Simulation summary

* monoclinic LiCa2ReO6 (C2/m, no. 12), neutral lithium vacancy, 40-atom simulation cell: HSE06 hybrid DFT (remark: doubtful: the k-mesh, or the interpolation on it, may be too coarse) calculated widest gap in the density of states around E_F 2.972 eV, calculated HOMO-LUMO gap 0.000 eV